Simulation summary

monoclinic GaBiTeSe in Cm | PBEsol | volume 27 Å³/atom
trigonal Ba2H3Br in P-3m1 | PBE0 | calculated minimum direct band gap 4.111 eV
tetragonal AgCuGa2Se4 in I-42m | r2SCAN | ρ_calc 5.586 g/cm³ | average nearest-neighbour interatomic distance 2.442 Å | unit cell dimension a 5.625 Å | c-axis lattice parameter 11.78 Å | average of the 4 shortest interatomic distances from the Ga site 2.448 Å
L12 FePd3 in Pm-3m | TASK | calculated VBM–CBM gap 0.0 eV; vs experiment: band gap = 0 eV (a metal, no gap)
tetragonal MgAlNS in P4/mmm | r2SCAN | softest optical mode frequency at q = 0 (negative if unstable) -302.9 cm⁻¹
orthorhombic Ti4N3 in Cmmm, -1.5% uniaxial strain along [010] | PBEsol (remark: without LO-TO splitting) | highest Γ-point phonon frequency 656 cm⁻¹
hexagonal RbBrF2 in P63/mmc | r2SCAN | ρ_calc 3.125 g/cm³ | average nearest-neighbour interatomic distance 2.190 Å | unit cell dimension a 4.609 Å | c-axis lattice parameter 11.75 Å | average of the 6 shortest interatomic distances from the Rb site 2.829 Å
orthorhombic MoV3C4 in Pmm2 | PET-OMat-S (machine-learned potential) | volume 12 Å³/atom
tetragonal W2IrPt in P4/mmm | r2SCAN | DOS near EF (about ±0.2 eV) 0.536 states/eV per atom | mean magnitude of the group velocity on the Fermi surface 5.020 10⁵ m/s | orientationally averaged unscreened plasma frequency 5.954 eV | unscreened plasma energy in the basal plane 6.645 eV | c-axis Drude plasma frequency 4.246 eV | ρ × λ (directional average) 9.533 10⁻¹⁶ Ω m²
rhombohedral BaIrNiGa in R3m | LDA | calculated VBM–CBM gap 0.0 eV
rhombohedral ordered GaP0.2As0.2Sb0.6 in R3m, -1.6% biaxial strain in the (10-10) plane | PBEsol | strain energy per atom 4.769 meV/atom | mean biaxial stress (tension positive) -1.926 GPa
tetragonal LaTi2Si2N in I4/mmm, on the lattice of LaRu2Si2N | HSE06 | calculated VBM–CBM gap 0.0 eV